ZnCd2Te3 [#119] / GGA-PBEsol (remark: without LO-TO splitting) / highest optical phonon frequency at Γ: 174 1/cm
carbon dioxide [#180], 12 GPa / GW (G0W0@PBE) / theoretical lowest direct bandgap: 9.595 eV
ordered Mg0.5Cd0.5Te [#160], (0001) plane strained biaxially by -0.75% / GGA-PBEsol / m_e*: 0.11 m_0
Al2ScGa3N6 [#157] / LDA / mean atomic volume: 11 Å³/atom
Ni3Nb [#221], 7.5 GPa / r²SCAN / DOS within ~0.2 eV of E_F: 1.355 states/eV per atom / mean Fermi velocity ⟨v_F⟩: 1.762 10⁵ m/s / spin polarisation in the vicinity of the Fermi level: 63.35 % / largest on-site spin moment: 0.416 μB
HgSbSe2 [#166] / SevenNet-0 (machine-learned potential) / second-order elastic constant C44: 7.50 GPa / Poisson's ratio from the Hill-averaged bulk and shear moduli: 0.405 / longitudinal acoustic velocity (polycrystalline average): 2.878 km/s / transverse acoustic velocity v_T in polycrystalline form: 1.149 km/s / θ_D from elastic constants: 130.9 K
B2NP [#160], Pm site ordering, fraction of unlike pairs = 50% / HSEsol / theoretical band gap: 1.0 eV
Ti2Al3N3O4 [#119] / GGA-PBEsol / volumetric mass density: 3.653 g/cc / average nearest-neighbour interatomic distance: 1.919 Å / a-axis lattice constant: 3.792 Å / unit-cell parameter c: 17.88 Å / avg. 1NN shell distance (Al site): 2.577 Å